Calculated properties

With DFT-r2SCAN, we obtain for Mg3Al2Si3O12 [Ia-3d] a net magnetic moment of 0.00 μB per atom.